[MACE-MPA-0 (machine-learned potential)] K₂B₂Se₇ in P1̄, Se_B⁰, supercell size: 44 atoms, reference: pure elements: formation energy = 1.77 eV
[PET-OMAD-S (machine-learned potential)] Zr2AlN in R-3m, neutral Al-on-Zr antisite, 52-atom cell, from the pure elements: formation energy = 2.15 eV
[r2SCAN+SOC] Ba₂IrO₆ in P6₃mc, Va_Ba⁰ (site 1 of 2), supercell size: 54 atoms, reference: pure elements (remark: doubtful: it includes the strain energy of another functional's geometry): formation energy = 9.19 eV
[mBEEF] Ca₂AgN in Cmcm, Bᵢ⁰, supercell size: 32 atoms, reference: pure elements (remark: doubtful: it includes the strain energy of another functional's geometry): formation energy = 0.55 eV
[SevenNet-l3i5 (machine-learned potential)] In₄SnO₈ in C2/m, Va_O⁰ (next to 4 In), supercell size: 26 atoms, reference: pure elements: formation energy = 3.61 eV
[hybrid DFT (HSE06)] Sc₄BiAsSe₂ in P2/m, Va_As⁰, supercell size: 32 atoms, reference: pure elements (remark: doubtful: it includes the strain energy of another functional's geometry): formation energy = 4.08 eV
[DFT (PBEsol)] NbAu₂Zn₃ in P4/mmm, Va_Zn⁰ (next to 8 Au and 4 Zn), supercell size: 24 atoms, reference: pure elements: formation energy = 0.72 eV
[DFT (r2SCAN)] HfZr₂N₃ in P6̄m2, Va_Hf⁰, supercell size: 48 atoms, reference: pure elements (remark: doubtful): formation energy = 4.05 eV
[DFT (r2SCAN)] Sc3GaAl4N8 in Cm, neutral Cu interstitial, 32-atom cell, from the pure elements: formation energy = 5.25 eV
[DFT (PBEsol)] Fe₆Co₄PdNi in P2/m, Va_Co⁰ (site 2 of 2), supercell size: 24 atoms, reference: pure elements: formation energy = 1.68 eV
[optB88-vdW] Ag₂CuSn in P4/mmm, Cu_Sn⁰, supercell size: 32 atoms, reference: pure elements (remark: doubtful: it includes the strain energy of another functional's geometry): formation energy = -0.52 eV
[DFT (PBEsol)] D019 Co3Pt in P63/mmc, neutral Pt vacancy, 24-atom cell, Pt-rich: formation energy = 2.81 eV
[r2SCAN+rVV10+SOC] Ba2Au3Sn4Ge in P-4m2, neutral Au vacancy (5-fold site), 30-atom cell, from the pure elements (remark: doubtful: it includes the strain energy of another functional's geometry): formation energy = 1.55 eV
[DFT (PBEsol)] TiAgAl₂ in I4̄m2, Va_Ti⁰, supercell size: 36 atoms, reference: pure elements: formation energy = 1.50 eV
[r2SCAN+D3(BJ)] Hf₄SSe₄Te₃ in P1, Va_Hf⁰ (next to 2 S and 4 Se), supercell size: 24 atoms, reference: pure elements (remark: doubtful: the cell, or its vacuum, may be too small for this result): formation energy = 7.14 eV
[r2SCAN+D3(BJ)-ATM] TaRuPtPd in Pmmm, Va_Pd⁰, supercell size: 32 atoms, reference: pure elements: formation energy = 2.42 eV
[SevenNet-0 (machine-learned potential)] Ni7Al3 in C2/m, neutral Al vacancy (next to 2 Al and 10 Ni), 30-atom cell, Ni-rich: formation energy = 1.20 eV
[DFT (PBEsol)] Ba₃VO₅ in I4/mcm, Baᵢ⁰, supercell size: 36 atoms, reference: pure elements: formation energy = 4.37 eV
[AM05] MgHfNi4 in F-43m, neutral Ni vacancy, 24-atom cell, from the pure elements (remark: doubtful: it includes the strain energy of another functional's geometry): formation energy = 2.16 eV
[DFT (PBEsol)] MnGa₂S₂Se₂ in P1, Sᵢ⁰, supercell size: 35 atoms, reference: pure elements: formation energy = 1.29 eV
[hybrid DFT (HSE06)] Pt₂Al₃ in P3̄m1, Pt_Al⁰ (11-fold site), Pt-rich environment, 45 atoms per supercell (remark: doubtful: it includes the strain energy of another functional's geometry): formation energy = -0.34 eV
[PET-OMat-S (machine-learned potential)] rock salt AgBr, Cuᵢ⁰, Br-rich environment, 32 atoms per supercell: formation energy = 1.11 eV
[OFR2] NbW₂MoTe₈ in P3m1, Nb_Te⁰ (site 4 of 8), supercell size: 36 atoms, reference: pure elements (remark: doubtful: it includes the strain energy of another functional's geometry): formation energy = 3.02 eV
[PET-OMAD-S (machine-learned potential)] HfPt4Se10 in P-3m1, neutral Se vacancy (site 2 of 5), 45-atom cell, from the pure elements (remark: doubtful: it includes the strain energy of another functional's geometry): formation energy = 1.94 eV